With DFT-PBEsol, we obtain for trirutile Al₂TeO₆ (partner: Ag(001), face: (1 0 0)) a PBEsol-calculated adhesion work with the silver (001) surface of 1.20 J/m², a wetting ratio Wad/2γ with Ag(001) (PBEsol) of 0.54 and an interface energy with Ag(001) (PBEsol) of 1.47 J/m².